First-principles data

Compound  Symmetry  Method  k-space distance between the Weyl points nearest EF (HSE06) [Å⁻¹]  log10 of the conduction electron concentration in cm⁻³ at 300 K (HSE06)
HfNb2C2  R-3m, rhombohedral  HSE06 with spin-orbit coupling  0.00  21.3